1. Cr4ZnSiC2 (space group P-6m2), -0.8% biaxial strain in the (0001) plane: PBEsol density of states within about 0.2 eV of the Fermi energy 0.704 states/eV per atom, E_strain 1.769 meV/atom, half-trace of the in-plane stress tensor (compression negative) -2.881 GPa
2. TaTiS2Se2 (space group P-6m2): LDA density of states within about 0.2 eV of the Fermi energy 0.511 states/eV per atom
3. PtHg2 (space group P4/mmm), +1.5% uniaxial strain along [110]: WC density of states within about 0.2 eV of the Fermi energy 0.339 states/eV per atom, Fermi-surface average of vF 9.065 10⁵ m/s
4. Co2NiSi6 (space group P-3m1), at 16 GPa: LDA density of states within about 0.2 eV of the Fermi energy 0.204 states/eV per atom
5. bcc Nb: PBE density of states within about 0.2 eV of the Fermi energy 1.548 states/eV per atom, Fermi-surface average of vF 5.507 10⁵ m/s
6. CuAl5 (space group P4/mmm): PBE density of states within about 0.2 eV of the Fermi energy 0.373 states/eV per atom, direction-averaged ωp 10.07 eV, intraband plasma energy for polarisation parallel to the basal plane 10.50 eV, Drude ħω_p (c-axis component) 9.137 eV, directionally averaged resistivity–mean free path product 6.298 10⁻¹⁶ Ω m², ρλ perpendicular to the c-axis 5.894 10⁻¹⁶ Ω m²
7. HfAuGa (space group P-6m2), (0001) biaxial strain, ε = +3%: PBEsol density of states within about 0.2 eV of the Fermi energy 0.471 states/eV per atom
8. RhAgCuAl (space group F-43m): MS2 density of states within about 0.2 eV of the Fermi energy 0.442 states/eV per atom, Fermi-surface average of vF 6.851 10⁵ m/s
9. CuI2 (space group P4/mmm): PBE+D3(BJ) (remark: doubtful) density of states within about 0.2 eV of the Fermi energy 0.570 states/eV per atom
10. Co3PdSi4 (space group R3): WC density of states within about 0.2 eV of the Fermi energy 0.424 states/eV per atom
11. NbSSe, 2D slab: PBEsol density of states within about 0.2 eV of the Fermi energy 0.889 states/eV per atom, mean in-plane stiffness (2D Young's modulus) 90.23 N/m
12. AuAl (space group Pnma), keeping the AuGa lattice: PBEsol density of states within about 0.2 eV of the Fermi energy 0.216 states/eV per atom
13. A-site-ordered perovskite BaLaCo2O6, [001], [110] shear strain component = +1.5%: PBE density of states within about 0.2 eV of the Fermi energy 0.823 states/eV per atom, DOS spin polarization near EF -75.70 %, largest local spin magnetic moment μ_spin 1.713 Bohr magnetons, E_strain 0.809 meV/atom, τ_shear 1.480 GPa
14. Ni6PbSb (space group P4/mmm): PBEsol density of states within about 0.2 eV of the Fermi energy 0.567 states/eV per atom
15. Ta2NbN3 (space group P-6): revTPSS (remark: doubtful: the average over energy may be far from the value at the Fermi level itself, and can even change the other way) density of states within about 0.2 eV of the Fermi energy 0.102 states/eV per atom
16. Sr2TiTaO6 (space group P4/mmm), -1.5% strain applied along the [100] axis: PBE density of states within about 0.2 eV of the Fermi energy 0.217 states/eV per atom, E_strain 3.101 meV/atom, uniaxial stress (tension positive) -5.066 GPa